DFT results

[r2SCAN meta-GGA] P on the Sc site at the Σ11 (113)[1-10] symmetric tilt grain boundary in L1_2 Al3Sc, solute on the roomiest Sc site, 1.11 nm² of boundary per solute atom (remark: not checked against measurements; the solute relaxes over 1 Å off that site): E_seg vs. substitutional solute in bulk Al3Sc (E_seg < 0: segregation favored) = -0.92 eV